Calculated properties

rhombohedral NbS2 in No. 166 by r²SCAN+rVV10 → colour CIELAB (L*) 66, colour CIELAB (a*) 4, colour CIELAB (b*) 24, colour CIELAB (C*) 24
trigonal Zr2O in No. 149 by r2SCAN → colour CIELAB (L*) 77, colour CIELAB (a*) 0.00, colour CIELAB (b*) 2, colour CIELAB (C*) 2
monoclinic Ir2InSi in No. 10 by r2SCAN → colour CIELAB (L*) 72, colour CIELAB (a*) -1, colour CIELAB (b*) -1, colour CIELAB (C*) 1
Ca2ScPt4Si3 in P-4m2 by r2SCAN → colour CIELAB (L*) 73, colour CIELAB (a*) -3, colour CIELAB (b*) 5, colour CIELAB (C*) 6
trigonal Ti3NbGa2C2 in No. 156 by r2SCAN → colour CIELAB (L*) 76, colour CIELAB (a*) 0.00, colour CIELAB (b*) -1, colour CIELAB (C*) 1
monoclinic La3Pt2Ge4 in No. 12 by r2SCAN → colour CIELAB (L*) 75, colour CIELAB (a*) 0.00, colour CIELAB (b*) 4, colour CIELAB (C*) 4
monoclinic Hf3Zr2Bi2 in No. 12 by r2SCAN → colour CIELAB (L*) 75, colour CIELAB (a*) 1, colour CIELAB (b*) 0.00, colour CIELAB (C*) 1
tetragonal Ti2IrPdCu2Al2 in No. 115 by r2SCAN → colour CIELAB (L*) 75, colour CIELAB (a*) 2, colour CIELAB (b*) 10, colour CIELAB (C*) 11
Pd3Pb2S2 in R-3m by r2SCAN → colour CIELAB (L*) 74, colour CIELAB (a*) 0.00, colour CIELAB (b*) -1, colour CIELAB (C*) 1
hexagonal TlCuTe in No. 187 by r²SCAN+rVV10 → colour CIELAB (L*) 71, colour CIELAB (a*) -1, colour CIELAB (b*) -10, colour CIELAB (C*) 10
In6Sn5 in C2/m by r2SCAN → colour CIELAB (L*) 93, colour CIELAB (a*) 0.00, colour CIELAB (b*) 0.00, colour CIELAB (C*) 0.00
Zr6ZnIn5 in Cmmm by r2SCAN → colour CIELAB (L*) 73, colour CIELAB (a*) 3, colour CIELAB (b*) -1, colour CIELAB (C*) 3
trigonal Zr3Pd4In2 in No. 164 by r2SCAN → colour CIELAB (L*) 74, colour CIELAB (a*) 1, colour CIELAB (b*) 4, colour CIELAB (C*) 5
monoclinic SrZnAl in No. 12 by r2SCAN → colour CIELAB (L*) 82, colour CIELAB (a*) -3, colour CIELAB (b*) 6, colour CIELAB (C*) 7
BaHg in Pm-3m by r2SCAN → colour CIELAB (L*) 84, colour CIELAB (a*) -2, colour CIELAB (b*) -3, colour CIELAB (C*) 3
orthorhombic Mg2Al in No. 63 by r2SCAN → colour CIELAB (L*) 94, colour CIELAB (a*) 0.00, colour CIELAB (b*) -1, colour CIELAB (C*) 1
tetragonal Cu4AuZn8 in No. 139 by r2SCAN → colour CIELAB (L*) 90, colour CIELAB (a*) 0.00, colour CIELAB (b*) -1, colour CIELAB (C*) 1
orthorhombic LaPdCd2 in No. 63 by r2SCAN → colour CIELAB (L*) 81, colour CIELAB (a*) -3, colour CIELAB (b*) 4, colour CIELAB (C*) 5
cubic Sc2RhGa in No. 225 by r2SCAN → colour CIELAB (L*) 60, colour CIELAB (a*) 10, colour CIELAB (b*) -14, colour CIELAB (C*) 18
ScMgAu2Al2 in P-3m1 by r2SCAN → colour CIELAB (L*) 76, colour CIELAB (a*) 4, colour CIELAB (b*) 2, colour CIELAB (C*) 4
orthorhombic HfP2 in No. 62 by r2SCAN → colour CIELAB (L*) 74, colour CIELAB (a*) 0.00, colour CIELAB (b*) -2, colour CIELAB (C*) 2
Y2NiCu in Amm2 by r2SCAN → colour CIELAB (L*) 80, colour CIELAB (a*) -2, colour CIELAB (b*) 5, colour CIELAB (C*) 5
orthorhombic CaNiGa3 in No. 63 by r2SCAN → colour CIELAB (L*) 79, colour CIELAB (a*) 2, colour CIELAB (b*) 5, colour CIELAB (C*) 6
monoclinic Ca3Mg2Rh in No. 15 by r2SCAN → colour CIELAB (L*) 81, colour CIELAB (a*) -1, colour CIELAB (b*) 2, colour CIELAB (C*) 2